Calculated properties

r2SCAN+rVV10 run on CoGa3(NO2)4(NO3)16 in C2 finished: mass density = 2.48 g/cm^3, energy relative to competing phases = -4 meV/atom, cohesive energy = 3.81 eV atom⁻¹
r2SCAN+rVV10 run on Pb4GeTeS4 in R3m finished: mass density = 7.27 g/cm^3, energy relative to competing phases = 52 meV/atom, cohesive energy = 3.65 eV atom⁻¹
GGA-PBEsol run on HfTa5C6 in C2/m finished: mass density = 14.38 g/cm^3, energy relative to competing phases = -3 meV/atom, electronic DOS g(EF) = 0.31 per eV per atom
r2SCAN+rVV10 run on Fe4Ni3 in P-1 finished: mass density = 8.47 g/cm^3, energy relative to competing phases = 30 meV/atom, cohesive energy = 4.98 eV atom⁻¹, electronic DOS g(EF) = 0.68 per eV per atom
r2SCAN+rVV10 run on Hg8Cd3MnTe12 in P1 finished: mass density = 7.10 g/cm^3, energy relative to competing phases = 7 meV/atom, cohesive energy = 2.09 eV atom⁻¹
r2SCAN+rVV10 run on Dy3TeSe2 in Immm finished: mass density = 8.56 g/cm^3, electronic DOS g(EF) = 0.485 per eV per atom
r²SCAN run on K2Ca2IrO6 in C2/m finished: mass density = 4.24 g/cm^3, energy relative to competing phases = 7 meV/atom, cohesive energy = 4.72 eV atom⁻¹
r²SCAN run on rock-salt ZrB in Fm-3m finished: mass density = 5.72 g/cm^3, energy relative to competing phases = 360 meV/atom, cohesive energy = 6.38 eV atom⁻¹, electronic DOS g(EF) = 0.55 per eV per atom [expt.: density = 6.7 g/cm³ (cubic, theoretical density)]
r²SCAN run on Zn3GaO4 in I-42m finished: mass density = 5.62 g/cm^3, energy relative to competing phases = 131 meV/atom, cohesive energy = 3.86 eV atom⁻¹, electronic DOS g(EF) = 0.10 per eV per atom
LDA run on fluorite-type PtSn2 finished: mass density = 10.93 g/cm^3, energy relative to competing phases = -15 meV/atom, electronic DOS g(EF) = 0.33 per eV per atom
GGA-PBEsol run on Tb2MgGe2 in P4/mbm finished: mass density = 7.41 g/cm^3, energy relative to competing phases = -33 meV/atom, electronic DOS g(EF) = 0.33 per eV per atom
r²SCAN run on Cu2ZnGeTe2S2 in P1 finished: mass density = 5.38 g/cm^3, energy relative to competing phases = 55 meV/atom, cohesive energy = 3.30 eV atom⁻¹
HSE run on Ho12Si5S28 in P1 finished: mass density = 5.38 g/cm^3, energy relative to competing phases = 31 meV/atom
r²SCAN run on GdHg2 in P6/mmm finished: mass density = 12.81 g/cm^3, energy relative to competing phases = -34 meV/atom, cohesive energy = 2.14 eV atom⁻¹, electronic DOS g(EF) = 0.55 per eV per atom
r²SCAN run on WIr2Zn in P4/mmm finished: mass density = 18.42 g/cm^3, energy relative to competing phases = -6 meV/atom, cohesive energy = 6.26 eV atom⁻¹, electronic DOS g(EF) = 0.42 per eV per atom
r²SCAN run on LiNi4Cu7 in P4mm finished: mass density = 8.53 g/cm^3, energy relative to competing phases = 29 meV/atom, cohesive energy = 3.94 eV atom⁻¹, electronic DOS g(EF) = 0.58 per eV per atom